Computed values

RhScH6 in R-3m was studied in DFT-r2SCAN, where its density equals 4.373 g/cm³, its mean distance to the nearest neighbour equals 1.711 Å, its lattice constant a equals 4.206 Å, its lattice constant c equals 11.44 Å and its mean distance from the Sc site to its 12 nearest neighbours equals 2.306 Å.

Within DFT-r2SCAN, WAlN3 in Ama2 is found to have a density of 6.258 g/cm³, a mean distance to the nearest neighbour of 1.822 Å, a lattice constant a of 3.258 Å, a lattice constant c of 5.423 Å and a mean distance from the Al site to its 6 nearest neighbours of 2.308 Å.

Within DFT-r2SCAN, LiScPtSn in F-43m (+1% biaxial strain in the (001) plane) is found to have a density of 8.818 g/cm³, a mean distance to the nearest neighbour of 2.818 Å, a shortest distance from Sc to its first shell of neighbours of 2.818 Å, a longest distance from Sc to its first shell of neighbours of 2.818 Å and a strain normal to the (001) plane of -1.054 %.

V3Nb3Hf2S12 in P1 was studied in DFT-HSE06, where its density equals 4.789 g/cm³, its mean distance to the nearest neighbour equals 2.372 Å, its lattice constant a equals 7.639 Å, its lattice constant b equals 7.706 Å, its lattice constant c equals 7.743 Å and its mean distance from Nb to its 9 nearest neighbours equals 2.686 Å.

Within DFT-HSE06, AuK in Fm-3m is found to have a density of 4.880 g/cm³, a mean distance to the nearest neighbour of 3.425 Å, a lattice constant a of 6.849 Å and a mean distance from the K site to its 6 nearest neighbours of 3.425 Å.

Cd2HgIn3Sb3S3 in Cm was studied in DFT-r2SCAN, where its density equals 5.555 g/cm³, its mean distance to the nearest neighbour equals 2.615 Å, its lattice constant a equals 7.713 Å, its lattice constant b equals 13.38 Å, its lattice constant c equals 7.579 Å and its β of the conventional cell equals 109.8 °.

Within DFT-r2SCAN, PdSi2 in Fm-3m is found to have a density of 5.626 g/cm³, a mean distance to the nearest neighbour of 2.498 Å, a lattice constant a of 5.768 Å and a mean distance from the Si site to its 4 nearest neighbours of 2.498 Å.

TiN (+0.5% biaxial strain parallel to (001)) was studied in DFT-r2SCAN, where its density equals 5.377 g/cm³, its mean distance to the nearest neighbour equals 2.112 Å, its shortest distance from Ti to its first shell of neighbours equals 2.112 Å, its longest distance from Ti to its first shell of neighbours equals 2.127 Å and its strain normal to the (001) plane equals -0.196 %. Experiment gives unstrained TiN (cubic, Fm-3m) a density of 5.4 g/cm³ (293 K).

Within DFT-r2SCAN, CdMg3O4 in C2/m is found to have a density of 5.015 g/cm³, a mean distance to the nearest neighbour of 2.112 Å, a lattice constant a of 10.22 Å, a lattice constant b of 3.062 Å, a lattice constant c of 5.358 Å and a β of the conventional cell of 100.1 °.

Ge3Sn4 in R3m was studied in DFT-r2SCAN, where its density equals 5.510 g/cm³, its mean distance to the nearest neighbour equals 2.634 Å, its lattice constant a equals 4.383 Å, its lattice constant c equals 75.28 Å and its mean distance from the Sn site to its 4 nearest neighbours equals 2.734 Å.

Within DFT-r2SCAN, SnAlZr6 in P4/mmm is found to have a density of 6.657 g/cm³, a mean distance to the nearest neighbour of 3.086 Å, a lattice constant a of 4.377 Å, a lattice constant c of 9.023 Å and a mean distance from the Zr site to its 12 nearest neighbours of 3.127 Å.

Within DFT-PBEsol, Pt3NiCo2Sc6 in I4mm is found to have a density of 8.849 g/cm³, a mean distance to the nearest neighbour of 2.730 Å, a lattice constant a of 4.496 Å, a lattice constant c of 19.16 Å, a mean distance from Ni to its 8 nearest neighbours of 2.764 Å and a mean distance from Pt to its 8 nearest neighbours of 2.791 Å.

Ni5ZrAs in P4/mmm was studied in DFT-r2SCAN, where its density equals 8.348 g/cm³, its mean distance to the nearest neighbour equals 2.426 Å, its lattice constant a equals 3.732 Å, its lattice constant c equals 6.563 Å and its mean distance from the Ni site to its first shell of neighbours equals 2.611 Å.

Sc2Te3 in Immm was studied in DFT-r2SCAN, where its density equals 5.098 g/cm³, its mean distance to the nearest neighbour equals 2.915 Å, its lattice constant a equals 4.115 Å, its lattice constant b equals 5.857 Å, its lattice constant c equals 12.78 Å and its mean distance from the Te site to its 4 nearest neighbours equals 2.923 Å. Experimentally, Sc2Te3 (hexagonal) has a density of 5.29 g/cm³ (298 K).

Al3Pd2Sc in P6/mmm was studied in DFT-r2SCAN, where its density equals 5.653 g/cm³, its mean distance to the nearest neighbour equals 2.653 Å, its lattice constant a equals 5.248 Å, its lattice constant c equals 4.172 Å and its mean distance from the Pd site to its 6 nearest neighbours equals 2.578 Å.

ScLiCl4 in P2/m was studied in HSE06+D3, where its density equals 2.287 g/cm³, its mean distance to the nearest neighbour equals 2.480 Å, its lattice constant a equals 6.292 Å, its lattice constant b equals 3.691 Å, its lattice constant c equals 6.387 Å and its β of the conventional cell equals 108.6 °.

Within DFT-r2SCAN, AlInMg6 in P4/mmm is found to have a density of 2.782 g/cm³, a mean distance to the nearest neighbour of 3.086 Å, a lattice constant a of 4.409 Å, a lattice constant c of 8.831 Å and a mean distance from the In site to its 12 nearest neighbours of 3.150 Å.

Within DFT-r2SCAN, MgHg2ZnTe4 in R3m is found to have a density of 6.239 g/cm³, a mean distance to the nearest neighbour of 2.756 Å, a lattice constant a of 4.552 Å, a lattice constant c of 44.55 Å and a mean distance from the Mg site to its 4 nearest neighbours of 2.789 Å.

Within DFT-r2SCAN, PdYAs in F-43m is found to have a density of 7.014 g/cm³, a mean distance to the nearest neighbour of 2.749 Å, a lattice constant a of 6.349 Å and a mean distance from the As site to its 4 nearest neighbours of 2.749 Å.

Sn2PdAg5Mg4 in Cm was studied in DFT-PBEsol, where its density equals 7.526 g/cm³, its mean distance to the nearest neighbour equals 2.808 Å, its lattice constant a equals 14.06 Å, its lattice constant b equals 4.650 Å, its lattice constant c equals 8.067 Å and its β of the conventional cell equals 124.9 °.

Within DFT-r2SCAN, Mg2Cs2PSb in P4mm is found to have a density of 3.946 g/cm³, a mean distance to the nearest neighbour of 3.076 Å, a lattice constant a of 4.722 Å, a lattice constant c of 8.817 Å and a mean distance from the Cs site to its 13 nearest neighbours of 3.969 Å.

Ba4As2BrI in R-3m was studied in DFT-r2SCAN, where its density equals 4.632 g/cm³, its mean distance to the nearest neighbour equals 3.354 Å, its lattice constant a equals 4.814 Å, its lattice constant c equals 48.55 Å and its mean distance from the Ba site to its first shell of neighbours equals 3.356 Å.

NiCuSi4 in R-3m was studied in DFT-r2SCAN, where its density equals 4.687 g/cm³, its mean distance to the nearest neighbour equals 2.357 Å, its lattice constant a equals 3.891 Å, its lattice constant c equals 19.01 Å and its mean distance from the Si site to its first shell of neighbours equals 2.528 Å.

Within DFT-r2SCAN, AlIr2Nb in Fm-3m is found to have a density of 13.74 g/cm³, a mean distance to the nearest neighbour of 2.705 Å, a lattice constant a of 6.247 Å and a mean distance from the Ir site to its 8 nearest neighbours of 2.705 Å.